Computed values

- loss of H⁺ from the CH₄N₅⁺ cation to give neutral CH₃N₅ in water, ligand, in any protonation state: 5-aminotetrazolate: r2SCAN-D4/SMD//B3LYP-D4 with 12 explicit outer waters (remark: the method's mean absolute error on like measurements is 2.0 log units; a structure keeps a stray imaginary mode) pKa (25 °C) -0.3
- a-HfO₂ with an OH site density of 6.7 sites/nm², reaction O-H* + Hf(MeCp)2Me(OMe) → O-Hf(MeCp)2(OMe)* + CH4 (Hf(MeCp)2Me(OMe) = methoxo(methyl)bis(methylcyclopentadienyl)hafnium) at a full inhibitor layer of aniline (bound by aniline + OH* → C6H6N* + H2O; 4.2 per nm²), less one molecule per cell,, in-plane cell area 1.19 nm²: r2SCAN+rVV10 (remark: not checked against measurements; a surface atom is drawn up, over an unknown barrier; one patch of a glass that a learned potential made) final-state energy with products adsorbed, relative to reactants at infinite separation -0.53 eV, ΔE, separated reactants → separated products -0.58 eV
- gas-phase reaction SiH3CH3 → CH3 + SiH3: r2SCAN-D4//PBE0-D3(BJ) (remark: not checked against measurements) reaction enthalpy ΔrH at T = 298 K 341.8 kJ mol⁻¹
- gaseous SbBr3⁺, doublet, cation of: antimony tribromide: ωB97X-D3(BJ) zero-point energy 0.070 eV